Within DFT (r2SCAN), TaNbMnFe (F-43m) is found to have a formation energy per atom of 0.00 eV atom⁻¹.
GaIn3Na4O8 (R-3m) was studied in DFT (r2SCAN), where its formation energy per atom equals -1.90 eV atom⁻¹.
Bi3AuPd4Ba2 (P-4m2) was studied in r2SCAN+rVV10, where its formation energy per atom equals -0.65 eV atom⁻¹.
Within DFT (r2SCAN), Cr3MnPd12 (P4/mmm) is found to have a formation energy per atom of -0.21 eV atom⁻¹.
Pb2GeS4 (P2_1/c) was studied in r2SCAN+rVV10, where its formation energy per atom equals -0.59 eV atom⁻¹.
Within DFT (r2SCAN), Tl3ScP2O8 (P-3m1) is found to have a formation energy per atom of -2.29 eV atom⁻¹.
Mg2In5Bi4 (P2/m) was studied in r2SCAN+rVV10, where its formation energy per atom equals 0.01 eV atom⁻¹.
Within DFT (r2SCAN), CrGa3Mg2S8 (R-3m) is found to have a formation energy per atom of -1.03 eV atom⁻¹.
Within r2SCAN+rVV10, AgTl2RbBr4 (Cmcm) is found to have a formation energy per atom of -1.05 eV atom⁻¹.
AgLa2Sb (P4/mmm) was studied in r2SCAN+rVV10, where its formation energy per atom equals -0.79 eV atom⁻¹.
Within DFT (r2SCAN), Pd2Sc7TeSe (Imm2) is found to have a formation energy per atom of -0.92 eV atom⁻¹.
KGeVS3 (P2_1/m) was studied in DFT (r2SCAN), where its formation energy per atom equals -1.03 eV atom⁻¹.